SnMoTe₄ (space group Pmmn, orthorhombic)
functional: HSE06
near-Fermi-level density of states (DOS, window half-width ≈ 0.4 eV): 0.428 states/eV per atom